Computed values

DFT (PBEsol) predicts that a film with its surfaces parallel to the (112̄0) planes of TiVC₂ (about 7 Å thick (on the ordered crystal's own axes), with Ta for the outermost V) has a density of states within about 0.2 eV of the Fermi level of 0.436 states/eV per atom.

r2SCAN meta-GGA gives NaCu₃ZrTeSeS₂ (Cm) a formation energy of -0.82 eV/atom.